{"compound": "w-indium(III) nitride (10-10) surface", "system": "6.1 Å film", "method": "PBE+D3", "electron affinity [eV]": 4.42, "observed": "InN (P63mc): electron affinity = 5.8 eV"}
{"compound": "wurtzite indium(III) phosphide (11-20) surface", "space_group": "P63mc, #186", "system": "6.2 Å film", "method": "DFT-PBEsol", "electron affinity [eV]": 4.31, "observed": "InP (zincblende, F-43m): electron affinity = 4.35 eV (300 K)"}